DFT results

In2IBr (space group C2/m) was studied in PET-OMAD-S+D3(BJ) (machine-learned potential) (remark: without LO-TO splitting), where its highest zone-center phonon equals 208 cm-1. Tl2NiNaF6 (space group No. 139) (at the lattice parameters of NaPdTl2F6) was studied in DFT-HSE06, where its magnetic moment equals 0.1 μB/atom.